compound & space group & case & theory & remark & substitution energy E$_{sub}$ [eV] \\
\hline
Cd6SnSb & P4/mmm & Al substituting for Sn, 1 in 4 & DFT (PBEsol) & - & 0.43 \\
WMo2AlN4 & P1 & C substituting for N (next to 1 Mo and 2 W), 1 in 12 & DFT (PBE) & - & 1.15 \\
Ga5AlAs6 & P3m1 & In substituting for Ga (site 3 of 5), 1 in 20 & DFT (PBEsol) & - & 0.36 \\
GeSi2 & P3m1 & B substituting for Si (next to 4 Si), 1 in 36 & r2SCAN+rVV10 & doubtful & 0.75 \\
elemental phosphorus & #64 & substitutional Se ($\mathrm{Se_{P}}$), sublattice concentration 1/24 & r2SCAN+rVV10 & doubtful: it includes the strain energy of another functional's geometry & 1.42 \\
Ge$_{7}$Sn & #156 & P dopant on a Sn site ($\mathrm{P_{Sn}}$), sublattice concentration 1/4 & LAK & doubtful: it includes the strain energy of another functional's geometry & 0.29 \\
GaAlN$_{2}$ & #156 & Ge dopant on an Al site ($\mathrm{Ge_{Al}}$) (site 2 of 3), sublattice concentration 1/12 & r2SCAN meta-GGA & - & 4.96 \\
In$_{2}$Ga$_{3}$AlSbAs$_{5}$ & #8 & Ge dopant on an In site ($\mathrm{Ge_{In}}$) (next to 2 As and 2 Sb), sublattice concentration 1/6 & PBE+D3(BJ) & doubtful: it includes the strain energy of another functional's geometry & 0.40 \\
rutile SnO2 & P42/mnm & N substituting for O, under +2% of biaxial strain in the (001) plane, 1 in 16 & DFT (PBEsol) & - & 4.49 \\
Li$_{2}$SrHfGe$_{2}$ & #189 & As dopant on a Ge site ($\mathrm{As_{Ge}}$) (next to 6 Li), sublattice concentration 1/12 & revTPSS & doubtful: it includes the strain energy of another functional's geometry & -0.91 \\
Ba$_{2}$CuO$_{2}$Cl & #166 & Cd dopant on a Cu site ($\mathrm{Cd_{Cu}}$), sublattice concentration 1/4 & DFT (PBEsol) & - & 1.53 \\
SiGe$_{7}$ & #38 & Al dopant on a Ge site ($\mathrm{Al_{Ge}}$) (site 4 of 5), sublattice concentration 1/28 & rSCAN & doubtful: it includes the strain energy of another functional's geometry & 0.16 \\
SnGeO4 & P-421m & In substituting for Sn, 1 in 4 & DFT (PBE) & doubtful: it includes the strain energy of another functional's geometry & 2.07 \\
Mg2SSe & R3m & Br substituting for Se (site 1 of 2), 1 in 8 & r2SCAN+rVV10 & doubtful: it includes the strain energy of another functional's geometry & 2.01 \\
ZrCuSi2 & P4/nmm & Ga substituting for Si (8-fold site), 1 in 16 & r2SCAN meta-GGA & - & 0.36 \\
ScIn$_{2}$Al$_{3}$N$_{6}$ & #156 & Sn dopant on an In site ($\mathrm{Sn_{In}}$) (site 1 of 2), sublattice concentration 1/6 & DFT (PBEsol) & - & 0.38 \\
WGeSi & #107 & Ga dopant on a Ge site ($\mathrm{Ga_{Ge}}$), sublattice concentration 1/9 & DFT (PBEsol) & - & -0.14 \\
HfZrS3Se & Pm & P substituting for S (site 3 of 3), 1 in 12 & DFT (PBE) & doubtful: it includes the strain energy of another functional's geometry & 2.54 \\
Bi$_{4}$S$_{3}$Te$_{3}$ & - & P dopant on a S site ($\mathrm{P_{S}}$) (3-fold site) in a sheet, sublattice concentration 1/6 & r2SCAN meta-GGA & - & 1.95 \\
titanium disulphide & #141 & Ga dopant on a Ti site ($\mathrm{Ga_{Ti}}$), sublattice concentration 1/8 & PET-OMat-S (machine-learned potential) & - & 3.43 \\
BiSb$_{2}$Te$_{3}$ & #156 & Se dopant on a Te site ($\mathrm{Se_{Te}}$) (site 2 of 6), sublattice concentration 1/18 & MACE-MPA-0+D3(BJ) (machine-learned potential) & - & -0.17 \\
HfZrGe$_{2}$O$_{8}$ & #82 & Sb dopant on a Ge site ($\mathrm{Sb_{Ge}}$) (site 1 of 2), sublattice concentration 1/4 & DFT (PBE) & doubtful & 2.46 \\
TiSnF8 & Cmmm & Bi substituting for Ti, 1 in 4 & PBE+D3(BJ) & - & 6.98 \\
Mo$_{2}$SeTe$_{3}$ & #156 & Bi dopant on a Te site ($\mathrm{Bi_{Te}}$) (site 6 of 6), sublattice concentration 1/18 & rVV10 & - & 1.26 \\